Relaxed structures from a DFT study of interstitial Zn at the P core of the Lomer edge dislocation in GaP (F-43m)

They can include metastable forms and reference structures, such as a clean host or a free molecule. Learned potentials proposed many of the starting structures, and made any amorphous part.

The defect in the dipole's cell (Ga280P280Zn, charge +2), relaxed in r2SCAN:
561
Lattice="19.1433 -19.3605 -1.9294 19.1434 19.3605 1.9258 0 0 15.4207" pbc="T T T"
Ga 27.276 -6.119 -0.086
Ga 31.425 -6.119 -0.087
Ga 19.165 -17.303 -0.002
P 17.364 -15.868 -0.002
P 21.179 -15.925 -0.003
Ga 19.644 -11.777 -0.003
Ga 23.467 -11.826 -0.007
Ga 15.903 -11.668 -0.002
Ga 12.145 -11.501 -0.001
P 25.484 -10.477 -0.021
P 21.584 -10.392 -0.005
P 10.207 -10.251 -0.001
P 14.076 -10.257 -0.002
P 17.816 -10.336 -0.002
Ga 8.297 -6.412 -0.001
Ga 12.117 -6.412 -0.001
Ga 15.866 -6.31 -0.002
Ga 19.58 -6.224 -0.005
Ga 23.42 -6.214 -0.015
P 10.207 -5.157 -0.001
P 6.461 -5.022 -0.001
P 13.953 -5.022 -0.001
P 17.652 -4.84 -0.003
P 21.457 -4.827 -0.004
P 25.314 -4.749 -0.008
P 33.387 -4.749 -0.009
P 29.351 -4.636 -0.009
Ga 8.996 -1.19 -0.002
Ga 11.417 -1.191 -0.001
Ga 5.323 -0.795 -0.001
Ga 15.09 -0.794 -0.002
Ga 1.469 -0.717 -0.001
Ga 18.945 -0.717 -0.003
Ga 22.826 -0.663 -0.006
Ga 35.875 -0.663 -0.007
Ga 26.775 -0.547 -0.008
Ga 31.926 -0.546 -0.009
P 18.787 -18.649 1.926
Ga 21.384 -14.562 1.925
Ga 17.577 -14.508 1.926
P 23.398 -13.211 1.925
P 19.538 -13.142 1.925
P 15.835 -12.992 1.926
Ga 25.359 -9.121 1.925
Ga 10.207 -8.96 1.927
Ga 14.065 -8.965 1.926
Ga 17.815 -8.999 1.926
Ga 21.573 -9.011 1.925
P 8.273 -7.701 1.927
P 12.14 -7.701 1.926
P 15.945 -7.623 1.926
P 19.682 -7.589 1.925
P 23.511 -7.609 1.925
P 27.387 -7.564 1.924
Zn 29.35 -6.184 1.925
Ga 10.207 -3.879 1.926
Ga 6.579 -3.717 1.927
Ga 13.835 -3.716 1.926
Ga 17.461 -3.485 1.925
Ga 21.276 -3.452 1.925
Ga 25.207 -3.351 1.925
Ga 33.495 -3.351 1.924
Ga 29.351 -3.105 1.925
P 8.45 -2.426 1.926
P 11.963 -2.426 1.926
P 4.918 -2.13 1.927
P 15.495 -2.129 1.925
P 19.282 -2.066 1.925
P 23.136 -2.028 1.925
P 35.565 -2.028 1.924
P 27.136 -1.905 1.925
P 31.566 -1.905 1.924
Ga 7.852 1.823 1.926
Ga 12.561 1.823 1.926
Ga 3.879 2.005 1.927
Ga 16.536 2.006 1.925
Ga 20.393 2.057 1.925
Ga 24.176 2.126 1.925
Ga 34.526 2.127 1.924
Ga 27.701 2.587 1.925
Ga 31.001 2.587 1.924
P 10.207 2.974 1.925
P 5.983 3.323 1.925
P 14.43 3.323 1.925
P 18.378 3.435 1.925
P 22.194 3.492 1.925
P 25.757 3.776 1.925
P 32.944 3.777 1.924
P 29.351 4.129 1.925
Ga 8.257 7.381 1.924
Ga 12.158 7.381 1.924
Ga 16.091 7.534 1.922
Ga 19.914 7.583 1.925
Ga 23.654 7.692 1.925
Ga 27.413 7.859 1.925
P 10.207 8.853 1.898
P 14.073 8.883 1.908
P 17.973 8.967 1.924
P 21.741 9.024 1.925
P 25.482 9.103 1.925
Ga 16.138 13.146 1.914
Ga 19.978 13.136 1.924
Ga 23.691 13.05 1.925
P 18.1 14.534 1.925
P 21.905 14.52 1.925
Ga 19.165 -17.303 3.854
P 17.364 -15.868 3.854
P 21.179 -15.925 3.854
Ga 19.644 -11.777 3.854
Ga 23.467 -11.826 3.856
Ga 15.903 -11.668 3.854
Ga 12.145 -11.501 3.854
P 25.484 -10.477 3.871
P 21.584 -10.392 3.855
P 10.207 -10.251 3.854
P 14.076 -10.257 3.854
P 17.817 -10.336 3.854
Ga 8.297 -6.412 3.854
Ga 12.117 -6.412 3.854
Ga 15.866 -6.31 3.854
Ga 19.58 -6.224 3.855
Ga 23.42 -6.214 3.864
Ga 27.276 -6.119 3.935
Ga 31.425 -6.119 3.935
P 10.207 -5.157 3.854
P 6.461 -5.022 3.854
P 13.953 -5.022 3.854
P 17.653 -4.84 3.853
P 21.457 -4.826 3.854
P 25.314 -4.748 3.857
P 33.387 -4.749 3.857
P 29.351 -4.635 3.859
Ga 8.996 -1.19 3.854
Ga 11.417 -1.191 3.854
Ga 5.323 -0.795 3.855
Ga 15.091 -0.795 3.853
Ga 1.469 -0.717 3.856
Ga 18.945 -0.717 3.854
Ga 22.826 -0.663 3.856
Ga 35.875 -0.663 3.855
Ga 26.775 -0.547 3.858
Ga 31.927 -0.547 3.858
P 7.422 0.512 3.854
P 12.991 0.512 3.854
P 3.517 0.662 3.855
P 16.897 0.662 3.853
P 20.77 0.711 3.853
P 24.653 0.789 3.854
P 34.048 0.79 3.853
P 28.231 1.306 3.853
P 30.47 1.307 3.853
Ga 10.207 4.428 3.854
Ga 6.139 4.699 3.854
Ga 14.275 4.698 3.854
Ga 18.174 4.798 3.853
Ga 21.981 4.852 3.853
Ga 25.66 5.099 3.853
Ga 33.041 5.099 3.852
Ga 29.351 5.376 3.853
P 8.244 5.953 3.854
P 12.171 5.953 3.854
P 16.159 6.149 3.854
P 20.02 6.218 3.853
P 23.723 6.368 3.853
P 27.417 6.577 3.853
P 31.284 6.577 3.852
Ga 10.207 10.202 3.853
Ga 14.199 10.239 3.854
Ga 17.985 10.349 3.854
Ga 21.743 10.361 3.853
Ga 25.493 10.395 3.853
P 23.613 11.737 3.853
P 12.17 11.797 3.853
P 16.047 11.751 3.854
P 19.875 11.77 3.853
Ga 18.281 15.908 3.854
Ga 22.097 15.875 3.853
P 20.275 17.294 3.853
P 18.788 -18.649 5.782
Ga 21.386 -14.56 5.782
Ga 17.578 -14.507 5.781
P 23.399 -13.21 5.785
P 19.539 -13.142 5.782
P 15.835 -12.992 5.781
Ga 10.207 -8.96 5.782
Ga 14.065 -8.965 5.781
Ga 17.816 -8.998 5.782
Ga 21.582 -9.004 5.783
Ga 25.458 -9.034 5.794
P 8.274 -7.701 5.782
P 12.14 -7.701 5.781
P 15.945 -7.623 5.781
P 19.684 -7.591 5.781
P 23.519 -7.616 5.785
P 27.409 -7.578 5.806
Ga 10.207 -3.879 5.782
Ga 6.579 -3.717 5.782
Ga 13.835 -3.716 5.782
Ga 17.461 -3.484 5.782
Ga 21.277 -3.452 5.784
Ga 25.205 -3.356 5.799
Ga 33.496 -3.357 5.799
P 8.45 -2.426 5.782
P 11.963 -2.426 5.782
P 4.918 -2.13 5.783
P 15.495 -2.129 5.781
P 19.282 -2.066 5.781
P 23.136 -2.028 5.783
P 35.564 -2.028 5.782
P 27.143 -1.916 5.78
P 31.558 -1.916 5.78
Ga 7.853 1.823 5.782
Ga 12.561 1.823 5.782
Ga 3.879 2.006 5.783
Ga 16.535 2.006 5.781
Ga 20.392 2.057 5.782
Ga 24.176 2.126 5.783
Ga 34.526 2.126 5.782
Ga 27.701 2.586 5.783
Ga 31.001 2.586 5.783
P 10.207 2.974 5.783
P 5.984 3.323 5.783
P 14.43 3.323 5.783
P 18.378 3.435 5.782
P 22.194 3.492 5.781
P 25.757 3.776 5.781
P 32.944 3.777 5.78
P 29.351 4.128 5.781
Ga 8.257 7.381 5.784
Ga 12.158 7.381 5.784
Ga 16.091 7.534 5.785
Ga 19.914 7.583 5.782
Ga 23.654 7.692 5.781
Ga 27.413 7.859 5.78
P 10.207 8.854 5.809
P 14.073 8.883 5.8
P 17.973 8.967 5.784
P 21.741 9.024 5.781
P 25.481 9.103 5.78
Ga 16.138 13.146 5.793
Ga 19.978 13.136 5.783
Ga 23.691 13.05 5.781
P 18.1 14.534 5.782
P 21.905 14.52 5.781
Ga 29.35 -3.148 5.853
Ga 19.167 -17.302 7.709
P 17.364 -15.869 7.708
P 21.181 -15.924 7.709
Ga 19.647 -11.775 7.709
Ga 23.48 -11.813 7.71
Ga 15.904 -11.667 7.709
Ga 12.145 -11.501 7.709
P 25.486 -10.464 7.712
P 21.587 -10.391 7.709
P 10.207 -10.25 7.709
P 14.076 -10.257 7.709
P 17.818 -10.336 7.709
Ga 8.296 -6.412 7.709
Ga 12.117 -6.412 7.709
Ga 15.867 -6.31 7.709
Ga 19.584 -6.222 7.709
Ga 23.436 -6.207 7.713
Ga 27.365 -6.115 7.722
Ga 31.336 -6.115 7.722
P 10.207 -5.157 7.709
P 6.46 -5.023 7.71
P 13.954 -5.022 7.709
P 17.654 -4.84 7.708
P 21.463 -4.828 7.709
P 25.346 -4.768 7.712
P 33.355 -4.769 7.711
P 29.351 -4.656 7.714
Ga 8.996 -1.19 7.709
Ga 11.417 -1.191 7.709
Ga 5.323 -0.795 7.71
Ga 15.09 -0.794 7.709
Ga 1.47 -0.716 7.711
Ga 18.944 -0.716 7.709
Ga 22.825 -0.663 7.712
Ga 35.876 -0.663 7.71
Ga 26.778 -0.557 7.716
Ga 31.924 -0.557 7.716
P 7.423 0.512 7.71
P 12.99 0.512 7.71
P 3.517 0.662 7.711
P 16.896 0.662 7.709
P 20.769 0.711 7.709
P 24.655 0.786 7.708
P 34.047 0.787 7.707
P 28.231 1.302 7.708
P 30.471 1.303 7.708
Ga 10.207 4.434 7.71
Ga 6.141 4.702 7.711
Ga 14.273 4.702 7.711
Ga 18.172 4.8 7.71
Ga 21.98 4.853 7.709
Ga 25.66 5.099 7.708
Ga 33.041 5.1 7.708
Ga 29.351 5.376 7.708
P 8.244 5.958 7.715
P 12.17 5.958 7.715
P 16.158 6.15 7.714
P 20.019 6.218 7.71
P 23.722 6.368 7.708
P 27.417 6.577 7.708
P 31.284 6.577 7.707
Ga 10.207 10.318 7.721
Ga 14.099 10.326 7.723
Ga 17.976 10.356 7.712
Ga 21.742 10.363 7.709
Ga 25.493 10.395 7.708
P 16.039 11.744 7.715
P 23.613 11.737 7.708
P 12.149 11.782 7.734
P 19.873 11.769 7.709
Ga 18.28 15.909 7.713
Ga 22.097 15.876 7.709
P 20.275 17.294 7.709
P 18.788 -18.649 9.635
Ga 21.389 -14.558 9.636
Ga 17.579 -14.507 9.635
P 23.401 -13.207 9.635
P 19.539 -13.142 9.635
P 15.836 -12.992 9.636
Ga 10.207 -8.96 9.637
Ga 14.065 -8.964 9.636
Ga 17.817 -8.997 9.636
Ga 21.587 -9.001 9.635
Ga 25.472 -9.027 9.635
Ga 29.351 -9.032 9.635
P 8.273 -7.701 9.637
P 12.14 -7.701 9.636
P 15.945 -7.623 9.636
P 19.685 -7.591 9.636
P 23.524 -7.615 9.635
P 27.414 -7.565 9.635
Ga 10.206 -3.879 9.637
Ga 6.579 -3.717 9.637
Ga 13.835 -3.716 9.637
Ga 17.461 -3.484 9.636
Ga 21.278 -3.451 9.635
Ga 25.214 -3.361 9.635
Ga 33.488 -3.361 9.635
Ga 29.351 -3.198 9.635
P 8.45 -2.426 9.637
P 11.963 -2.427 9.637
P 4.918 -2.13 9.638
P 15.495 -2.129 9.636
P 19.282 -2.066 9.636
P 23.139 -2.031 9.635
P 35.562 -2.031 9.634
P 27.15 -1.923 9.635
P 31.552 -1.923 9.635
Ga 7.854 1.825 9.638
Ga 12.559 1.825 9.637
Ga 3.881 2.007 9.638
Ga 16.534 2.007 9.636
Ga 20.391 2.058 9.636
Ga 24.176 2.124 9.636
Ga 34.525 2.125 9.634
Ga 27.701 2.585 9.635
Ga 31.001 2.585 9.635
P 10.207 2.977 9.639
P 5.985 3.325 9.639
P 14.429 3.324 9.638
P 18.377 3.436 9.637
P 22.194 3.491 9.636
P 25.757 3.776 9.635
P 32.944 3.776 9.635
P 29.351 4.128 9.635
Ga 8.262 7.407 9.639
Ga 12.152 7.407 9.638
Ga 16.078 7.548 9.639
Ga 19.911 7.585 9.637
Ga 23.653 7.693 9.636
Ga 27.413 7.86 9.635
P 10.207 8.877 9.641
P 14.072 8.896 9.641
P 17.971 8.968 9.638
P 21.74 9.024 9.636
P 25.481 9.103 9.636
Ga 19.973 13.138 9.637
Ga 23.69 13.051 9.636
Ga 16.122 13.153 9.642
P 18.095 14.533 9.637
P 21.903 14.52 9.636
Ga 27.365 -6.115 11.547
Ga 31.336 -6.115 11.547
Ga 19.166 -17.302 11.562
P 17.364 -15.868 11.563
P 21.18 -15.925 11.562
Ga 19.647 -11.775 11.562
Ga 23.48 -11.813 11.56
Ga 15.904 -11.667 11.564
Ga 12.145 -11.501 11.564
P 25.486 -10.464 11.558
P 21.587 -10.392 11.561
P 10.207 -10.251 11.564
P 14.076 -10.257 11.564
P 17.817 -10.336 11.563
Ga 8.296 -6.412 11.565
Ga 12.117 -6.412 11.564
Ga 15.867 -6.31 11.564
Ga 19.584 -6.222 11.562
Ga 23.436 -6.207 11.557
P 10.207 -5.157 11.564
P 6.46 -5.023 11.565
P 13.954 -5.022 11.564
P 17.654 -4.84 11.563
P 21.463 -4.828 11.562
P 25.346 -4.768 11.558
P 33.355 -4.769 11.558
P 29.351 -4.656 11.556
Ga 8.996 -1.19 11.564
Ga 11.417 -1.191 11.565
Ga 5.324 -0.794 11.565
Ga 15.09 -0.794 11.563
Ga 1.47 -0.716 11.565
Ga 18.944 -0.716 11.563
Ga 22.825 -0.663 11.559
Ga 35.876 -0.663 11.558
Ga 26.778 -0.557 11.554
Ga 31.923 -0.557 11.554
P 7.423 0.512 11.565
P 12.99 0.512 11.564
P 3.517 0.662 11.565
P 16.896 0.662 11.563
P 20.769 0.711 11.563
P 24.655 0.786 11.563
P 34.047 0.787 11.562
P 28.231 1.302 11.562
P 30.471 1.303 11.562
Ga 10.207 4.441 11.564
Ga 6.144 4.708 11.565
Ga 14.27 4.707 11.564
Ga 18.169 4.803 11.564
Ga 21.98 4.853 11.563
Ga 25.66 5.099 11.562
Ga 33.041 5.1 11.562
Ga 29.351 5.377 11.562
P 8.245 5.965 11.564
P 12.169 5.964 11.564
P 16.157 6.153 11.564
P 20.019 6.218 11.564
P 23.722 6.368 11.563
P 27.417 6.577 11.563
P 31.284 6.577 11.562
Ga 14.085 10.333 11.564
Ga 17.971 10.359 11.564
Ga 21.74 10.364 11.563
Ga 25.492 10.396 11.563
P 16.034 11.745 11.564
P 23.612 11.737 11.563
P 12.144 11.796 11.564
P 19.872 11.769 11.564
Ga 18.279 15.91 11.564
Ga 22.096 15.876 11.564
P 20.275 17.294 11.564
Ga 29.351 -3.149 13.418
P 18.787 -18.649 13.49
Ga 21.386 -14.561 13.489
Ga 17.578 -14.507 13.49
P 23.399 -13.211 13.485
P 19.539 -13.142 13.49
P 15.835 -12.992 13.491
Ga 10.207 -8.96 13.492
Ga 14.065 -8.965 13.491
Ga 17.816 -8.998 13.49
Ga 21.582 -9.004 13.487
Ga 25.458 -9.035 13.477
P 8.274 -7.701 13.492
P 12.14 -7.701 13.492
P 15.944 -7.623 13.491
P 19.684 -7.591 13.49
P 23.519 -7.616 13.485
P 27.409 -7.578 13.464
Ga 10.207 -3.879 13.492
Ga 6.579 -3.717 13.492
Ga 13.835 -3.716 13.492
Ga 17.461 -3.484 13.49
Ga 21.277 -3.452 13.487
Ga 25.205 -3.356 13.471
Ga 33.496 -3.357 13.471
P 8.45 -2.426 13.492
P 11.963 -2.427 13.492
P 4.918 -2.13 13.492
P 15.495 -2.129 13.491
P 19.282 -2.066 13.49
P 23.136 -2.028 13.488
P 35.564 -2.028 13.486
P 27.143 -1.916 13.49
P 31.558 -1.917 13.49
Ga 7.854 1.825 13.492
Ga 12.56 1.825 13.491
Ga 3.88 2.007 13.492
Ga 16.534 2.007 13.49
Ga 20.392 2.058 13.49
Ga 24.175 2.126 13.488
Ga 34.526 2.126 13.487
Ga 27.701 2.586 13.487
Ga 31.001 2.586 13.487
P 10.207 2.977 13.49
P 5.985 3.325 13.49
P 14.429 3.324 13.49
P 18.377 3.436 13.49
P 22.194 3.492 13.491
P 25.757 3.776 13.49
P 32.944 3.777 13.489
P 29.351 4.129 13.489
Ga 8.262 7.407 13.49
Ga 12.152 7.407 13.49
Ga 16.078 7.548 13.489
Ga 19.911 7.585 13.49
Ga 23.654 7.693 13.49
Ga 27.413 7.859 13.49
P 10.207 8.877 13.487
P 14.072 8.896 13.487
P 17.971 8.968 13.49
P 21.74 9.024 13.49
P 25.481 9.103 13.491
Ga 19.973 13.138 13.49
Ga 23.69 13.051 13.49
Ga 16.122 13.153 13.487
P 18.095 14.533 13.49
P 21.903 14.52 13.491
P 7.423 0.512 15.419
P 12.99 0.512 15.418
P 3.517 0.662 15.42
P 16.897 0.662 15.418
P 20.77 0.711 15.418
P 24.653 0.789 15.417
P 34.048 0.79 15.416
P 28.231 1.306 15.417
P 30.47 1.307 15.417
Ga 10.207 4.434 15.418
Ga 6.141 4.702 15.418
Ga 14.273 4.702 15.417
Ga 18.172 4.8 15.418
Ga 21.981 4.853 15.418
Ga 25.66 5.099 15.417
Ga 33.041 5.1 15.417
Ga 29.351 5.376 15.417
P 8.244 5.958 15.413
P 12.171 5.958 15.413
P 16.158 6.149 15.414
P 20.019 6.218 15.418
P 23.722 6.368 15.418
P 27.417 6.577 15.418
P 31.284 6.577 15.417
Ga 10.207 10.318 15.407
Ga 14.099 10.326 15.406
Ga 17.976 10.355 15.416
Ga 21.742 10.363 15.418
Ga 25.493 10.395 15.418
P 16.039 11.744 15.414
P 23.613 11.737 15.418
P 12.149 11.782 15.393
P 19.873 11.769 15.418
Ga 18.28 15.909 15.415
Ga 22.097 15.876 15.418
P 20.275 17.294 15.418
